B20 cobalt monogermanide, at p = 15 GPa; GGA-PBE (remark: without LO-TO splitting); ω_max(Γ): 321 cm-1
Cd3HgTe4 (space group P-43m), (001) plane strained biaxially by +2%; BLYP; strain energy Es: 2.914 meV/atom; avg. in-plane stress (+ = tension): 0.628 GPa
SnSi3O8 (space group C2); rigid-ion Morse (force field) (remark: without LO-TO splitting); ω_max(Γ): 1057 cm-1
AgCuIn4 (space group I422), (110) plane strained biaxially by -3%, remaining dimensions unchanged; GGA-PBEsol; calculated energy gap: 0.00 eV
Ge5S3Se2 (space group Imm2); GGA-PBE; formation enthalpy: -0.21 eV atom⁻¹
TiTaNbN3 (space group P3m1), at 10 GPa; GGA-PBEsol; average DOS within approximately ±0.2 eV of the Fermi level: 0.397 states/eV per atom
Li3SbS4 (lithium thioantimonate) (space group I-43m); GGA-PBEsol; atomic volume: 19.1 Å³ per atom
In5GaTe2Se4, isolated sheet, under an in-plane biaxial strain of -1.5%; revPBE; electron effective mass m*: 0.19 m_0
Cu2CdWO4 (space group I4mm), at p = 4 GPa; GGA-PBEsol; volumetric strain: -8.833 %
InS (indium monosulfide) (space group Fm-3m), lattice fixed to that of InSe; DFT-LDA; average DOS within approximately ±0.2 eV of the Fermi level: 0.580 states/eV per atom; average band velocity magnitude at EF: 6.763 10⁵ m/s
GaAlN2 (space group P3m1); MS2; harmonic average of the effective mass of holes over crystal directions: 0.596 m_0
Ti3Se4 (space group C2/m); GGA-PBEsol; crystallographic density Dx: 5.813 g/cc; mean nearest-neighbour (NN) spacing: 2.537 angstrom; lattice parameter along the a axis: 13.38 angstrom; cell parameter along the b axis: 3.471 angstrom; c: 6.385 angstrom; cell angle beta (conventional cell): 117.7 degrees
SrLuAl4Ge4 (space group P2/m), (001) plane strained biaxially by +0.8%; GGA-PBE (remark: doubtful); strain energy Es: 1.056 meV/atom
Fe2CoPd (space group Cmmm); GGA-PBEsol; lattice parameter along the a axis: 5.527 angstrom; cell parameter along the b axis: 12.96 angstrom; c: 2.701 angstrom; crystallographic density Dx: 9.513 g/cc; mean nearest-neighbour (NN) spacing: 2.430 angstrom; minimum first-shell distance around Fe: 2.256 angstrom
AlNiCu (space group P3m1); GGA-PBEsol; formation enthalpy: -0.15 eV atom⁻¹
ZrTiCo2Bi2 (space group P-4m2); BLYP (remark: doubtful); direction-averaged optical dielectric constant: 23.56; static refractive index n(0) averaged over directions: 4.854